First-principles data

* MnSnF6 in P-1, #2: DFT-HSE06 calculated E_gap 4.10 eV
* NbNi5 in Cmmm, #65: DFT-r2SCAN calculated E_gap 0.00 eV